Relaxed structures from a DFT study of interstitial O near the interface of amorphous HfO2 on amorphous Al2O3

They can include metastable forms and reference structures, such as a clean host or a free molecule. Learned potentials proposed many of the starting structures, and made any amorphous part.

A periodic cell (Al52Hf40O159, charge -2), relaxed in r2SCAN:
251
Lattice="11 0 0 0 11 0 0 0 23.3476" pbc="T T T"
O 0.721 4.507 0.121
Hf 10.984 6.551 0.216
Al 3.292 7.172 0.175
Hf 1.194 9.56 0.314
Hf 4.69 2.233 0.424
O 2.435 0.205 0.462
O 9.64 3.012 0.515
O 7.007 7.217 0.634
O 3.748 5.483 0.656
Hf 8.172 1.716 0.85
Hf 4.464 10.021 1.022
O 8.898 10.818 0.974
O 1.452 7.667 1.181
Hf 8.036 8.931 1.172
O 9.871 8.014 1.306
O 4.434 7.826 1.487
O 0.959 1.912 1.597
O 7.529 4.966 1.604
O 6.324 9.997 1.715
Hf 5.509 5.812 1.847
O 5.103 3.692 1.93
O 4.391 1.038 1.988
Hf 0.078 3.712 2.113
O 10.262 5.576 2.058
O 0.607 9.994 2.184
O 3.077 9.821 2.526
Hf 2.257 0.707 2.698
O 7.125 1.537 2.675
O 1.718 4.357 2.939
Hf 0.159 8.133 2.996
O 8.092 9.111 3.264
Hf 8.547 5.28 3.368
O 9.563 3.409 3.496
O 6.796 6.501 3.467
Hf 5.288 2.577 3.635
O 4.332 6.235 3.576
O 1.813 7.17 3.625
Hf 3.617 8.144 3.585
Hf 6.897 10.705 3.717
O 3.475 1.702 4.099
O 9.642 7.03 4.097
O 5.141 9.489 4.088
O 7.062 3.897 4.265
O 1.176 0.861 4.355
O 8.858 0.402 4.504
Hf 2.648 5.144 4.463
O 4.498 4.092 4.599
O 0.072 9.047 4.808
Hf 8.414 2.369 4.934
Hf 7.688 7.899 4.865
O 6.376 1.439 5.133
Hf 5.833 5.492 5.421
Hf 10.727 10.98 5.368
O 1.912 3.515 5.488
O 7.942 5.91 5.555
O 3.348 8.123 5.597
O 6.961 9.802 5.636
O 1.486 6.063 5.936
O 5.951 7.489 5.915
Hf 2.607 1.598 6.026
O 10.271 1.963 6.043
O 10.212 5.086 6.051
Hf 10.651 7.193 6.09
O 4.146 0.197 6.236
Hf 4.893 9.3 6.231
O 8.955 8.469 6.305
O 3.995 5.569 6.618
O 1.41 0.001 6.736
O 8.202 3.138 6.772
O 4.27 2.746 6.878
Hf 0.772 4.203 6.994
Hf 5.636 1.268 7.286
O 6.421 4.985 7.334
O 1.006 8.217 7.323
Hf 8.539 5.044 7.406
Hf 7.988 9.881 7.447
O 9.945 10.631 7.367
Hf 2.76 7.052 7.451
O 7.75 0.861 7.592
O 1.618 2.426 7.793
O 9.763 6.772 7.875
O 5.894 10.186 7.91
Hf 9.507 1.801 7.988
O 3.813 8.716 8.036
Hf 4.76 4.24 8.246
O 10.149 3.816 8.341
O 1.629 5.459 8.323
Hf 0.72 9.964 8.337
O 5.987 2.624 8.788
O 4.012 0.948 8.858
O 0.026 0.84 9.333
O 4.137 6.024 9.26
O 8.332 9.153 9.27
O 8.37 5.456 9.466
O 3.288 3.571 9.574
Hf 4.336 10.026 9.55
Hf 2.201 1.768 9.651
O 2.158 10.422 9.73
Hf 9.444 7.349 9.806
O 8.908 2.218 9.913
O 10.989 8.725 9.875
O 2.223 7.357 10.098
O 5.785 8.524 10.122
Hf 2.245 5.29 10.23
O 5.883 0.058 10.548
O 0.899 3.772 10.51
Hf 9.552 4.077 10.468
Hf 5.439 2.083 10.7
O 5.543 4.085 10.873
Hf 4.503 7.196 10.897
O 10.526 6.039 10.973
Hf 7.29 9.649 11.017
Hf 10.199 0.881 11.246
O 3.619 1.621 11.306
O 3.63 9.035 11.317
Hf 1.517 8.911 11.358
O 8.408 7.881 11.472
O 1.235 1.462 11.613
O 8.292 0.304 11.719
O 8.239 4.484 12.016
O 3.214 5.925 12.025
O 6.127 6.556 12.049
O 10.152 2.757 12.059
Al 6.501 4.811 12.066
O 10.939 10.127 12.088
Al 0.856 3.223 12.209
O 6.417 2.085 12.581
Al 10.726 6.293 12.733
Al 2.68 1.233 12.764
O 1.091 7.468 12.844
Al 7.492 7.378 12.948
O 6.885 9.136 12.978
O 0.605 4.796 13.106
Al 8.078 1.367 13.243
O 2.074 10.466 13.227
O 2.183 2.928 13.389
O 9.063 6.36 13.558
Al 2.711 6.604 13.624
O 4.181 0.662 13.673
O 9.795 0.766 13.658
O 6.58 4.621 13.852
Al 8.366 4.569 13.94
Al 0.28 10.674 13.856
O 3.501 8.197 14.006
Al 5.592 1.584 14.084
O 8.607 2.832 14.246
Al 3.533 10.023 14.255
O 6.985 0.517 14.469
O 4.344 5.878 14.489
Al 6.813 9.755 14.636
Al 1.484 4.087 14.686
O 6.73 7.318 14.724
O 0.825 1.197 14.898
Al 10.175 2.118 14.894
Al 4.876 7.546 15.007
Al 5.366 4.621 15.102
O 1.917 5.836 15.086
O 10.782 9.649 15.231
O 5.201 2.818 15.331
O 5.156 9.513 15.27
O 10.8 3.808 15.354
O 8.187 9.196 15.614
O 8.402 5.206 15.782
O 3.004 10.769 15.791
Al 8.174 7.312 15.87
Al 2.151 1.324 16.049
O 2.369 3.187 16
O 9.945 7.091 16.222
O 9.591 1.21 16.302
Al 10.211 5.183 16.438
Al 9.301 10.41 16.357
Al 0.022 8.466 16.53
O 4.285 7.368 16.677
Al 2.233 6.256 16.82
O 5.817 4.882 16.862
Al 4.315 10.294 16.986
Al 5.464 2.405 17.104
O 1.592 7.923 17.177
O 5.234 0.74 17.268
O 7.211 2.835 17.337
Al 7.603 4.64 17.297
O 0.679 5.519 17.378
O 7.329 7.165 17.469
Al 8.469 1.636 17.554
O 7.979 10.958 17.609
O 10.313 9.707 17.67
O 2.434 1.536 17.761
Al 2.515 3.38 17.787
Al 5.59 7.623 17.809
O 9.548 4.344 17.916
O 3.162 5.18 17.899
O 5.512 9.344 18.022
O 2.948 10.057 18.222
O 4.379 3.162 18.39
Al 4.878 4.974 18.448
Al 2.089 8.656 18.716
Al 6.876 10.207 18.713
O 1.141 3.557 18.954
O 7.578 5.105 19.033
O 9.118 2.012 19.119
Al 0.11 5.059 19.055
O 5.293 6.582 19.172
Al 7.984 6.931 19.249
Al 2.65 0.494 19.264
Al 10.626 10.367 19.321
O 9.718 6.816 19.472
O 7.658 8.813 19.5
O 0.82 0.62 19.567
Al 8.778 3.809 19.556
O 0.639 8.968 19.693
O 1.083 6.229 20.045
O 3.018 7.909 19.988
O 6.664 0.418 20.055
Al 0.964 2.302 20.181
O 2.726 1.999 20.285
O 5.32 4.43 20.266
Al 3.948 3.222 20.424
Al 8.249 1.236 20.52
O 10.209 4.211 20.533
Al 10.95 7.541 20.464
O 9.403 10.749 20.508
O 3.717 10.624 20.574
O 7.78 3.024 20.803
Al 2.666 6.318 20.858
Al 5.69 6.067 20.997
O 7.249 6.921 20.989
Al 5.261 0.268 21.228
O 2.973 4.545 21.187
Al 7.244 8.664 21.214
Al 3.968 8.855 21.182
O 5.044 2.239 21.442
O 5.656 9.353 21.454
Al 6.386 3.447 21.683
O 4.319 6.959 21.756
O 0.464 2.442 21.883
O 10.968 8.059 22.166
O 8.358 1.061 22.273
Al 10.33 3.848 22.349
O 6.348 5.059 22.443
Al 9.406 10.644 22.389
O 1.961 6.384 22.52
O 8.33 9.197 22.453
O 9.382 5.481 22.718
O 0.13 10.974 22.745
O 3.159 8.932 22.863
O 5.111 0.342 22.994
Al 2.511 4.588 22.975
Al 1.325 1.535 23.205
O 6.629 2.668 23.336
O 2.834 2.822 23.253
Al 7.747 5.724 23.332

A periodic cell (Al52Hf40O159), relaxed in r2SCAN:
251
Lattice="11 0 0 0 11 0 0 0 23.3476" pbc="T T T"
Al 3.343 7.174 0.014
O 0.785 4.533 0.14
Hf 0.08 6.574 0.229
Hf 1.216 9.51 0.349
O 2.439 0.177 0.546
Hf 4.724 2.333 0.459
O 9.699 3.104 0.502
O 3.79 5.465 0.53
O 7.166 7.279 0.609
Hf 8.204 1.867 0.795
Hf 4.549 10.01 0.951
O 10.121 8.281 1.136
Hf 8.105 8.952 1.065
O 1.784 7.607 1.165
O 4.458 7.839 1.324
O 8.66 0.016 1.5
O 7.494 4.998 1.569
O 1.024 1.955 1.687
O 6.378 9.882 1.698
Hf 5.373 5.845 1.876
O 4.424 1.187 2.016
O 5.091 3.792 1.986
O 10.227 5.685 2.003
Hf 0.114 3.793 2.14
O 0.956 9.832 2.375
O 7.084 1.791 2.598
O 3.502 9.951 2.652
Hf 2.392 0.734 2.768
O 1.683 4.425 3.043
Hf 2.909 8.024 3.054
Hf 10.703 8.308 3.148
O 8.444 9.01 3.145
Hf 8.454 5.268 3.295
Hf 7.469 10.938 3.314
O 3.933 6.316 3.35
O 9.581 3.508 3.498
O 6.627 6.489 3.518
Hf 5.312 2.657 3.697
O 1.213 7.153 3.702
O 3.511 1.846 4.157
O 9.429 6.946 4.189
O 7.137 4.001 4.323
O 9.055 0.672 4.407
O 1.291 0.87 4.45
O 5.931 9.829 4.361
Hf 2.594 5.189 4.62
O 4.531 4.263 4.652
Hf 7.549 7.936 4.768
O 10.76 9.182 4.936
O 3.129 8.57 4.955
Hf 8.424 2.561 5.053
O 6.473 1.614 5.171
O 7.11 9.987 5.257
Hf 10.775 0.121 5.465
O 1.915 3.524 5.575
Hf 5.686 5.649 5.644
O 7.719 6.094 5.817
O 5.798 7.728 5.864
O 4.172 0.257 6.098
Hf 2.629 1.638 6.113
O 9.985 5.012 6.083
O 1.273 6.014 6.06
Hf 10.471 7.14 6.109
Hf 4.48 9.26 6.125
O 10.301 2.114 6.213
O 8.719 8.459 6.329
O 3.79 6.006 6.422
O 1.412 0.009 6.83
O 8.062 3.136 6.938
O 4.318 2.805 7.024
Hf 0.582 4.085 6.992
Hf 5.646 1.234 7.201
O 0.859 8.203 7.304
O 9.865 10.629 7.37
O 6.213 5.008 7.501
Hf 8.38 5.07 7.504
Hf 7.864 9.8 7.517
O 7.691 0.79 7.578
Hf 2.454 6.93 7.681
O 5.812 10.106 7.739
O 1.583 2.411 7.836
O 9.669 6.761 7.913
O 3.599 8.687 7.893
Hf 9.391 1.774 8.097
O 10.033 3.793 8.433
O 1.502 5.256 8.389
Hf 0.602 9.941 8.352
Hf 4.856 4.017 8.646
O 3.836 0.779 8.682
O 5.98 2.348 8.947
O 4.087 5.896 9.306
O 8.32 9.178 9.311
O 10.957 0.8 9.367
Hf 4.255 9.927 9.456
Hf 2.189 1.649 9.615
O 8.301 5.45 9.557
O 3.16 3.5 9.701
O 2.081 10.327 9.755
O 2.102 7.27 9.899
Hf 9.395 7.305 9.86
O 10.924 8.694 9.904
O 8.832 2.164 10.007
O 5.765 8.443 10.029
Hf 2.142 5.218 10.299
Hf 9.547 4.037 10.525
O 5.82 10.931 10.466
O 0.745 3.776 10.561
O 5.588 3.984 10.805
Hf 5.577 1.885 10.893
Hf 4.544 7.099 10.875
O 10.489 6.036 11.013
Hf 7.238 9.59 11.05
O 3.692 1.485 11.249
O 3.587 8.895 11.216
Hf 10.175 0.829 11.298
Hf 1.474 8.857 11.32
O 8.357 7.86 11.499
O 1.259 1.44 11.592
O 8.235 0.251 11.77
O 3.183 5.952 12.003
O 6.131 6.474 12.037
O 10.135 2.682 12.125
O 8.232 4.421 12.068
Al 6.5 4.729 12.073
O 10.966 10.099 12.105
Al 0.842 3.165 12.231
Al 2.722 1.204 12.732
O 6.468 2.079 12.703
Al 10.717 6.264 12.772
O 1.089 7.439 12.828
Al 7.469 7.322 12.978
O 6.808 9.082 12.989
O 0.615 4.766 13.102
O 2.118 10.459 13.221
Al 8.117 1.319 13.331
O 2.228 2.911 13.354
O 4.247 0.641 13.639
O 9.046 6.333 13.572
Al 2.715 6.615 13.619
O 9.813 0.713 13.69
O 6.562 4.571 13.868
Al 0.334 10.655 13.868
Al 8.353 4.526 13.985
O 3.526 8.194 13.996
Al 5.621 1.54 14.196
O 8.621 2.793 14.311
Al 3.569 10.018 14.257
O 7.012 0.463 14.529
O 4.355 5.854 14.48
Al 1.513 4.09 14.671
O 6.736 7.293 14.739
Al 6.822 9.697 14.658
O 0.865 1.196 14.88
Al 10.218 2.105 14.913
Al 4.879 7.52 15.012
Al 5.363 4.598 15.137
O 1.933 5.841 15.066
O 10.824 9.622 15.21
O 10.83 3.798 15.348
O 5.167 9.493 15.297
O 5.216 2.781 15.409
O 8.223 9.165 15.603
O 8.42 5.19 15.796
O 3.079 10.824 15.775
Al 8.207 7.285 15.871
Al 2.191 1.351 16.033
O 2.405 3.204 15.98
O 9.98 7.064 16.204
O 9.664 1.201 16.329
Al 9.319 10.403 16.343
Al 10.252 5.177 16.433
Al 0.054 8.441 16.501
O 4.29 7.331 16.678
Al 2.291 6.262 16.801
O 5.849 4.892 16.878
Al 4.344 10.303 16.996
O 1.627 7.92 17.147
Al 5.517 2.384 17.177
Al 7.633 4.665 17.332
O 0.739 5.5 17.346
O 5.326 0.707 17.383
O 7.255 2.85 17.369
O 7.36 7.167 17.471
Al 8.526 1.653 17.561
O 10.342 9.684 17.628
O 8.013 10.978 17.592
O 2.502 1.557 17.74
Al 2.545 3.395 17.772
Al 5.614 7.616 17.795
O 9.601 4.383 17.939
O 3.2 5.176 17.897
O 5.514 9.327 18.017
O 2.959 10.077 18.192
O 4.418 3.166 18.415
Al 4.91 4.984 18.453
Al 2.127 8.661 18.678
Al 6.841 10.285 18.671
O 1.184 3.543 18.949
Al 0.177 5.045 19.021
O 9.15 2.058 19.13
O 7.63 5.14 19.07
Al 2.702 0.515 19.242
O 5.328 6.591 19.167
Al 10.705 10.382 19.22
Al 8.015 7.001 19.256
O 0.87 0.639 19.544
O 9.734 6.909 19.497
O 7.639 8.893 19.486
Al 8.835 3.851 19.581
O 0.695 8.999 19.668
O 3.077 7.933 19.939
O 1.131 6.263 19.955
O 6.717 0.448 20.09
Al 1.017 2.307 20.2
O 2.769 1.996 20.289
O 5.369 4.453 20.261
Al 3.993 3.222 20.382
Al 0.018 7.568 20.446
O 9.47 10.793 20.384
Al 8.283 1.288 20.527
O 10.285 4.242 20.54
O 3.806 10.656 20.523
Al 2.708 6.325 20.77
O 7.86 3.053 20.859
Al 5.747 6.112 20.969
O 7.282 7.014 20.992
O 3.002 4.547 21.115
Al 4.003 8.907 21.137
Al 7.265 8.756 21.2
Al 5.295 0.344 21.254
O 5.095 2.268 21.407
Al 6.405 3.511 21.633
O 5.681 9.406 21.566
O 4.351 6.988 21.711
O 0.507 2.428 21.913
Al 9.579 10.645 22.127
O 0.094 8.102 22.154
O 8.505 1.024 22.31
Al 10.406 3.892 22.343
O 6.421 5.121 22.391
O 1.971 6.369 22.421
O 8.423 9.329 22.42
O 9.471 5.563 22.713
O 3.139 8.985 22.776
Al 2.538 4.586 22.894
O 0.107 10.971 22.895
O 5.16 0.446 23.028
O 2.856 2.823 23.234
Al 1.381 1.571 23.291
O 6.651 2.755 23.296
Al 7.8 5.752 23.309

A periodic cell (Al52Hf40O159), relaxed in r2SCAN:
251
Lattice="11 0 0 0 11 0 0 0 23.3476" pbc="T T T"
O 0.781 4.549 0.075
Hf 0.083 6.599 0.129
Hf 4.716 2.346 0.412
Hf 1.203 9.504 0.375
O 9.696 3.112 0.495
O 3.769 5.481 0.497
O 2.42 0.173 0.576
O 7.158 7.271 0.642
Hf 8.193 1.863 0.805
Hf 4.577 10.01 0.973
O 1.767 7.568 1.133
O 10.156 8.336 1.066
Hf 8.113 8.965 1.076
O 4.442 7.863 1.303
O 8.672 0.001 1.452
O 7.547 4.966 1.566
O 1.02 1.974 1.679
O 6.384 9.865 1.768
O 5.092 3.825 1.926
Hf 5.342 5.875 1.851
O 4.38 1.259 1.998
O 10.37 5.871 2.006
Hf 0.191 3.864 2.055
O 1.031 9.67 2.422
O 6.996 1.698 2.566
O 3.554 9.997 2.676
Hf 2.405 0.754 2.764
O 1.766 4.369 3.002
Hf 2.9 8.069 3.043
Hf 10.716 8.031 3.053
O 8.499 8.962 3.137
Hf 8.386 5.222 3.335
O 3.922 6.337 3.303
O 9.703 3.571 3.41
Hf 7.57 10.913 3.367
O 6.6 6.423 3.505
Hf 5.272 2.682 3.608
O 1.31 7.015 3.714
O 9.341 0.646 4.244
O 3.501 1.86 4.157
O 9.398 6.876 4.204
O 7.247 3.851 4.319
O 1.328 0.795 4.463
O 4.54 4.279 4.594
Hf 2.562 5.245 4.589
Hf 7.438 7.931 4.721
O 6.378 9.745 4.663
O 3.165 8.575 4.936
O 10.812 8.986 4.889
Hf 8.84 2.614 5.037
O 7.345 1.155 5.143
O 6.028 1.688 5.394
Hf 10.844 10.92 5.427
O 1.903 3.554 5.566
Hf 5.654 5.584 5.702
O 7.691 6.05 5.816
O 5.729 7.611 5.854
O 9.948 4.875 6.034
Hf 4.597 9.301 6.007
Hf 2.584 1.635 6.096
O 1.2 6.029 6.073
Hf 10.434 7.14 6.08
O 4.073 0.242 6.182
O 8.587 8.587 6.204
O 10.429 2.044 6.253
O 3.734 5.937 6.434
O 8.131 3.059 6.909
O 1.401 10.975 6.854
Hf 0.599 4.074 7.013
O 4.253 2.803 7.118
O 0.802 8.212 7.317
O 9.84 10.63 7.347
Hf 5.526 1.192 7.426
O 6.215 4.946 7.542
Hf 8.363 5.011 7.484
Hf 7.865 9.823 7.568
Hf 2.429 6.972 7.66
O 5.822 10.041 7.689
O 7.615 0.78 7.836
O 9.576 6.785 7.849
O 3.634 8.673 7.831
O 1.602 2.4 7.857
Hf 9.368 1.762 8.104
O 10.037 3.786 8.443
O 1.52 5.26 8.384
Hf 0.579 9.95 8.38
Hf 4.804 4.032 8.695
O 3.87 0.743 8.759
O 5.955 2.402 9.04
O 4.08 5.907 9.349
O 8.318 9.153 9.323
O 10.958 0.784 9.384
Hf 4.236 9.836 9.447
Hf 2.182 1.647 9.643
O 8.314 5.431 9.55
O 3.121 3.506 9.759
Hf 9.375 7.285 9.846
O 2.082 10.303 9.761
O 2.047 7.287 9.862
O 10.89 8.692 9.918
O 8.866 2.158 10.034
O 5.767 8.423 10.044
Hf 2.102 5.249 10.304
Hf 9.549 4.03 10.535
O 5.806 10.916 10.453
O 0.723 3.778 10.566
O 5.53 3.979 10.892
Hf 4.577 7.063 10.922
Hf 5.556 1.869 10.954
O 10.498 6.041 11.007
Hf 7.234 9.595 11.061
O 3.58 8.849 11.215
Hf 10.168 0.839 11.317
O 3.672 1.483 11.274
Hf 1.457 8.845 11.314
O 8.357 7.851 11.492
O 1.251 1.444 11.603
O 8.222 0.254 11.784
O 3.16 5.975 12.006
O 8.232 4.413 12.084
Al 6.5 4.707 12.115
O 6.155 6.459 12.069
O 10.966 10.1 12.109
O 10.14 2.687 12.16
Al 0.845 3.174 12.237
O 6.473 2.078 12.742
Al 2.711 1.206 12.755
Al 10.715 6.269 12.77
O 1.078 7.449 12.838
Al 7.49 7.319 12.986
O 6.816 9.079 12.993
O 0.629 4.781 13.096
O 2.121 10.46 13.23
Al 8.114 1.312 13.356
O 2.227 2.917 13.362
O 4.254 0.639 13.642
O 9.053 6.334 13.574
Al 2.7 6.629 13.623
O 9.811 0.705 13.7
O 6.573 4.564 13.903
Al 0.337 10.65 13.87
Al 8.363 4.518 14.001
O 3.528 8.195 14.001
Al 5.622 1.53 14.228
O 8.619 2.785 14.333
Al 3.571 10.018 14.262
O 4.358 5.851 14.479
O 7.013 0.451 14.551
Al 1.516 4.099 14.671
O 6.742 7.303 14.746
Al 6.825 9.682 14.668
O 0.873 1.197 14.876
Al 10.226 2.105 14.913
Al 4.881 7.515 15.014
O 1.936 5.848 15.068
Al 5.358 4.593 15.152
O 10.829 9.622 15.213
O 10.829 3.806 15.334
O 5.167 9.492 15.301
O 5.208 2.776 15.429
O 8.231 9.163 15.609
O 8.426 5.196 15.799
O 3.091 10.837 15.775
Al 8.211 7.288 15.88
Al 2.195 1.358 16.033
O 2.402 3.212 15.981
O 9.984 7.066 16.205
O 9.681 1.204 16.335
Al 9.323 10.408 16.344
Al 10.256 5.181 16.428
Al 0.055 8.443 16.505
O 4.29 7.327 16.68
Al 2.298 6.265 16.802
O 5.854 4.891 16.884
Al 4.354 10.31 16.995
O 1.633 7.925 17.136
Al 5.526 2.384 17.192
Al 7.639 4.667 17.332
O 0.746 5.496 17.334
O 5.343 0.706 17.396
O 7.263 2.852 17.374
O 7.358 7.169 17.473
Al 8.539 1.659 17.563
O 10.34 9.687 17.629
O 8.019 10.986 17.59
O 2.516 1.565 17.738
Al 2.546 3.401 17.773
Al 5.613 7.618 17.799
O 9.606 4.379 17.93
O 3.207 5.176 17.898
O 5.519 9.328 18.014
O 2.972 10.09 18.184
O 4.426 3.169 18.423
Al 4.919 4.985 18.458
Al 2.142 8.673 18.659
Al 6.842 10.295 18.666
O 1.182 3.543 18.943
Al 0.18 5.047 19.009
O 9.161 2.06 19.134
O 7.638 5.144 19.066
Al 2.71 0.521 19.241
O 5.328 6.591 19.169
Al 10.707 10.393 19.218
Al 8.017 7.006 19.253
O 0.878 0.645 19.532
O 9.739 6.914 19.463
O 7.642 8.9 19.481
Al 8.841 3.855 19.575
O 0.711 9.013 19.638
O 1.142 6.279 19.913
O 3.092 7.947 19.918
O 6.726 0.453 20.091
Al 1.02 2.307 20.194
O 2.772 2.003 20.286
O 5.388 4.454 20.263
Al 4.004 3.221 20.371
Al 0.026 7.583 20.394
O 9.482 10.796 20.396
Al 8.295 1.291 20.533
O 10.288 4.262 20.529
O 3.812 10.666 20.52
Al 2.72 6.338 20.729
O 7.876 3.062 20.861
Al 5.75 6.119 20.974
O 7.285 7.019 20.987
O 3.013 4.56 21.076
Al 3.998 8.916 21.138
Al 7.266 8.762 21.195
Al 5.305 0.339 21.256
O 5.101 2.269 21.404
Al 6.417 3.52 21.63
O 5.681 9.412 21.563
O 4.353 7.003 21.7
O 0.489 2.42 21.897
O 0.08 8.127 22.091
Al 9.577 10.645 22.145
O 8.506 1.032 22.313
Al 10.381 3.881 22.323
O 6.416 5.13 22.4
O 1.969 6.383 22.365
O 8.41 9.331 22.421
O 9.456 5.557 22.708
Al 2.539 4.595 22.847
O 3.119 8.994 22.768
O 0.11 10.98 22.908
O 5.166 0.443 23.034
O 2.842 2.83 23.196
Al 1.355 1.555 23.285
O 6.656 2.758 23.283
Al 7.797 5.751 23.324
Al 3.32 7.187 23.339
